Within r2SCAN, Ge2Si7C (11-20) (R3m, rhombohedral) (t_film = 3.7 Å) is found to have an average distance from each atom to its closest neighbor of 2.179 Å, a film thickness (nucleus to nucleus) of 3.432 Å and a minimum interatomic distance of 1.831 Å.